{"compound": "orthorhombic RuIrCo4 (010) surface", "space_group": "Amm2, no. 38", "system": "5.2 Å thin film", "method": "DFT-PBEsol", "surface formation energy [J/m2]": 3.15}